Calculated properties

wet-etch step in which HF in water breaks the Si-Ge bond of the SiGe cluster model SiH2(GeH3)-GeH3, plus 2 explicit H2O, etchant conc. 1 M, proceeding associatively by ωB97M-V/SMD//B3LYP-D4 (remark: this method missed its lab check) -> Gibbs free energy of the reactant complex relative to the separated reactants at 25 °C 27.8 kJ/mol, ΔG‡(TS1) relative to separated reactants (Si–F formation + 2 H transfers, 25 °C) 105.4 kJ/mol, ΔG(INT) vs. separated reactants (adduct, 25 °C) 99.2 kJ/mol, ΔG‡ of the second TS (Si–Ge scission with H transfer, 25 °C) measured from the separated reactants 104.7 kJ/mol, ΔGPC relative to isolated reactants (T = 25 °C) -39.2 kJ/mol